Simulation summary

r²SCAN with HSE06's shift predicts that amorphous 79.6HfO₂–7.5Ta₂O₅–12.9ZrO₂ (mol%) (remark: a learned potential made the glass) has a calculated Tauc bandgap Eg of 4.91 eV and a refractive index at 633 nm of 2.133.
r²SCAN with HSE06's shift predicts that a-Hf₀.₅₃Si₀.₄₇O₁.₇₆₉N₀.₁₅₄ (remark: a learned potential made the glass) has a calculated Tauc bandgap Eg of 5.01 eV and a refractive index at 633 nm of 1.828.
DFT (r2SCAN) gives amorphous Fe₄₆Co₂₂B₁₇Ta₁₅ alloy (remark: a learned potential made the glass) a material density of 9.829 g/cm^3, a mean coordination number ⟨r⟩ of 12.2, a mean bond length of 2.531 angstrom and an energy of formation of 0.0128 eV atom⁻¹.
r²SCAN with HSE06's shift predicts that a-Si₅₂N₃₈O₁₀ (ρ = 2.454 g/cm³) (remark: a learned potential made the glass; this method failed a lab check: refractive index) has a refractive index at 633 nm of 2.523.
DFT (r2SCAN) predicts that amorphous 66.7SiO₂–14La₂O₃–12.7B₂O₃–6.7P₂O₅ (mol%) (remark: a learned potential made the glass) has a static dielectric constant ε0 of 6.69.
DFT (r2SCAN) gives amorphous Hf64Ti36 oxide (remark: a learned potential made the glass) a static dielectric constant ε0 of 21.9.
r²SCAN+rVV10 predicts that amorphous 32.1Al₂O₃–50.7SiO₂–17.2B₂O₃ (mol%) (remark: a learned potential made the glass) has a material density of 2.423 g/cm^3, an elastic modulus of 74.1 GPa, an average coordination number of the cations of 3.96, a mean bond length of 1.656 angstrom and an energy of formation of -2.93 eV atom⁻¹.
r²SCAN with HSE06's shift predicts that amorphous In56Ga29Al15 oxide (remark: a learned potential made the glass) has a refractive index at 633 nm of 1.991.
r²SCAN with HSE06's shift gives amorphous Ti72La28 oxide (remark: a learned potential made the glass) a calculated Tauc bandgap Eg of 4.27 eV and a refractive index at 633 nm of 2.281.
r²SCAN+rVV10 predicts that amorphous 51HfO₂–40ZrO₂–9SrO (mol%) (remark: a learned potential made the glass) has a material density of 7.300 g/cm^3, an elastic modulus of 136 GPa, an average coordination number of the cations of 6.43, a mean bond length of 2.158 angstrom and an energy of formation of -3.68 eV atom⁻¹.
r²SCAN+rVV10 gives amorphous 40.9Al₂O₃–42.5SiO₂–10.2Nb₂O₅–6.3Ta₂O₅ (mol%) (remark: a learned potential made the glass) a material density of 3.572 g/cm^3, an elastic modulus of 100 GPa, an average coordination number of the cations of 4.52, a mean bond length of 1.789 angstrom and an energy of formation of -3.04 eV atom⁻¹.
r²SCAN with HSE06's shift gives a-Ge₃₆Sb₁₇Te₃₂S₁₅ (remark: a learned potential made the glass; this method failed a lab check: Tauc gap, between like materials) a calculated Tauc bandgap Eg of 0.551 eV.
r²SCAN with HSE06's shift predicts that amorphous 50SrO–50ZrO₂ (mol%) (remark: a learned potential made the glass) has a calculated Tauc bandgap Eg of 5.25 eV and a refractive index at 633 nm of 1.940.
r²SCAN with HSE06's shift predicts that amorphous As25Ag24Se51 (remark: a learned potential made the glass; this method failed a lab check: Tauc gap, between like materials) has a calculated Tauc bandgap Eg of 0.998 eV.
r²SCAN with HSE06's shift gives amorphous Hf61Zr39 oxide (remark: a learned potential made the glass) a calculated Tauc bandgap Eg of 5.19 eV and a refractive index at 633 nm of 2.140.
DFT (r2SCAN) predicts that amorphous Si92Zr8 oxynitride with 40% N (remark: a learned potential made the glass) has a static dielectric constant ε0 of 6.58.
r²SCAN+rVV10 gives amorphous 59.4SnO₂–36.5ZnO–4.2In₂O₃ (mol%) (remark: a learned potential made the glass) a material density of 6.355 g/cm^3, an elastic modulus of 116 GPa, an average coordination number of the cations of 5.31, a mean bond length of 2.054 angstrom and an energy of formation of -1.71 eV atom⁻¹.
r²SCAN+rVV10 gives a-Ge₂₂In₁₃Te₄₂Se₂₃ (remark: a learned potential made the glass) a material density of 5.364 g/cm^3, an elastic modulus of 24.7 GPa, a mean coordination number ⟨r⟩ of 3.01, a mean bond length of 2.677 angstrom and an energy of formation of -0.153 eV atom⁻¹.
r²SCAN+rVV10 predicts that a-Sb₆₀As₅Se₃₅ (remark: a learned potential made the glass) has a material density of 5.717 g/cm^3, an elastic modulus of 27.7 GPa, a mean coordination number ⟨r⟩ of 2.85, a mean bond length of 2.762 angstrom and an energy of formation of -0.0418 eV atom⁻¹.
DFT (r2SCAN) gives amorphous Y61Hf39 oxynitride with 42% N (remark: a learned potential made the glass) a static dielectric constant ε0 of 21.3.
r²SCAN with HSE06's shift gives amorphous Ga29Ge13Se58 (remark: a learned potential made the glass) a refractive index at 1550 nm of 2.648.
DFT (r2SCAN) gives a-Ni₆₀P₂₅B₁₅ (remark: a learned potential made the glass) a material density of 6.886 g/cm^3, a mean coordination number ⟨r⟩ of 10.1, a mean bond length of 2.356 angstrom and an energy of formation of -0.298 eV atom⁻¹.
DFT (r2SCAN) predicts that amorphous Co₅₈P₂₅B₁₂Fe₅ alloy (remark: a learned potential made the glass) has a material density of 7.337 g/cm^3, a mean coordination number ⟨r⟩ of 10.9, a mean bond length of 2.397 angstrom and an energy of formation of -0.185 eV atom⁻¹.
DFT (r2SCAN) predicts that a-B₀.₄₉Si₀.₂₈La₀.₂₃O₁.₄₇₄N₀.₁₁₁ (remark: a learned potential made the glass) has a static dielectric constant ε0 of 8.97.
DFT (r2SCAN) gives amorphous Hf53Nb25La22 oxide (remark: a learned potential made the glass) a static dielectric constant ε0 of 21.0.
r²SCAN+rVV10 predicts that amorphous Si0.55Al0.32La0.13O1.12N0.44 (remark: a learned potential made the glass) has a material density of 3.423 g/cm^3, an elastic modulus of 126 GPa, an average coordination number of the cations of 4.51, a mean bond length of 1.907 angstrom and an energy of formation of -2.58 eV atom⁻¹.
r²SCAN with HSE06's shift gives a-Si₂₄Ge₁₆S₄₄Se₁₆ (remark: a learned potential made the glass) a refractive index at 1550 nm of 2.305.
DFT (r2SCAN) predicts that amorphous Al50Hf50 oxynitride with 18% N (remark: a learned potential made the glass) has a static dielectric constant ε0 of 14.5.
r²SCAN with HSE06's shift gives amorphous 45.6ZrO₂–37.4TiO₂–17La₂O₃ (mol%) (remark: a learned potential made the glass) a calculated Tauc bandgap Eg of 4.49 eV and a refractive index at 633 nm of 2.184.
DFT (r2SCAN) predicts that amorphous Hf60Al16Zr16Si8 oxide (remark: a learned potential made the glass) has a static dielectric constant ε0 of 17.0.
r²SCAN+rVV10 gives amorphous 49PbO–51TeO₂ (mol%) (remark: a learned potential made the glass) a material density of 6.826 g/cm^3, an elastic modulus of 28.9 GPa, an average coordination number of the cations of 4.50, a mean bond length of 2.257 angstrom and an energy of formation of -1.21 eV atom⁻¹.
DFT (r2SCAN) gives a-B₀.₅₃Si₀.₄₇O₀.₆₉₄N₀.₆₉₄ (remark: a learned potential made the glass) a static dielectric constant ε0 of 5.23.